optB86b-vdW run on orthorhombic YGe (space group Pnma), (100) face, 11.8 Å thick film finished: density of states within about 0.2 eV of the Fermi level = 0.719 states/eV per atom
r2SCAN meta-GGA run on orthorhombic CaIrIn4 (space group Pmma), (001) face, 7.4 Å thick film finished: density of states within about 0.2 eV of the Fermi level = 0.872 states/eV per atom
HLE17 run on Cd2HgO3 (space group R-3m), (10-10) surface, 4.9 Å film (remark: doubtful: the run may have ended in a false, metastable or unconverged electronic or spin state) finished: density of states within about 0.2 eV of the Fermi level = 0.380 states/eV per atom
optB88-vdW run on LaRuZn, (10-10)-oriented film, ~12 Å thick, indexed on the ordered crystal's axes, outermost La replaced by Y finished: density of states within about 0.2 eV of the Fermi level = 0.680 states/eV per atom